Calculated properties

formula & case & method & remark & result \\
\hline
bixbyite indium oxide & indium vacancy complexed with a substitutional fluorine impurity at the oxygen site, In site surrounded by 6 O atoms averaging 2.19 Å away, m$_{tot}$(q = -1) = 1 μB, m$_{tot}$(q = -2) = 0 μB & r2SCAN meta-GGA & one charge is never the lowest (negative U); this method missed its lab check & (-/2-) charge transition level above the VBM 1.00 eV; (-/2-) charge transition level below the CBM 0.67 eV \\
bare Mo(110) & N atom (bonded to 2 C and W, and to Mo of the surface) of intact adsorbed W(NtBu)2(NMe2)2, coverage 0.65 per nm² & r²SCAN on r²SCAN+rVV10 geometries & partly dissociated, with a bond stretched by over 18%; at best metastable, as a reacted form is lower & initial-state Bader charge of N (no core hole) -1.23 e; QTAIM charge of N in the presence of the core hole, including the hole's charge -1.19 e; extra electrons in the adsorbate's Bader volumes with the core hole relative to the ground state (overestimate of charge transfer) 0.66 \\